formula & space group & method & remark & result \\
\hline
monoclinic Sc$_{4}$N$_{2}$O$_{3}$ & C2/m, #12 & MACE-MPA-0 (machine-learned potential) & - & volume 12 Å³/atom \\
cubic CaYCuZn & F$\bar{4}$3m, #216 & SG4 & - & volume 22 Å³/atom \\
trigonal HfZr$_{4}$S$_{3}$Se$_{7}$ & P3m1, #156 & rVV10 & without LO-TO splitting & highest zone-center phonon 305 cm-1 \\
rhombohedral ScBN$_{2}$ & R3m, #160 & r2SCAN meta-GGA & - & hole mass (harmonic mean over directions) 0.651 m_e \\